| formula | system | theory | remark | log10 of the desorption rate constant in s⁻¹ (200 °C) | log10 of the desorption rate constant in s⁻¹ (300 °C) | log10 of the desorption rate constant in s⁻¹ (400 °C) |
|---|---|---|---|---|---|---|
| Br* on Mo(111) | - | detailed balance with unit sticking on r²SCAN+rVV10//rev-vdW-DF2 | the same calculation in rev-vdW-DF2 missed its lab check on binding energies | -31.6 | -23.7 | -18.1 |
| RuCl3* on Ru(0001) | - | detailed balance with unit sticking on rev-vdW-DF2 | this method missed its lab check on binding energies; some starts fell apart, so it may be short-lived | -37.4 | -27.8 | -21.1 |
| Rh(Me-amd)(CO)2 adsorbed on Rh(111) | Me-amd: N,N'-dimethylacetamidinate | detailed balance with unit sticking on r²SCAN+rVV10//rev-vdW-DF2 | the same calculation in rev-vdW-DF2 missed its lab check on binding energies; the slab's lower magnetic state isn't used | -24.3 | -16.5 | -11.1 |
| MoI4 adsorbed on Mo/Si-terminated tetragonal MoSi2(110) | - | detailed balance with unit sticking on RPBE//rev-vdW-DF2 | the same calculation in rev-vdW-DF2 missed its lab check on binding energies | -20.8 | -13.9 | -9.1 |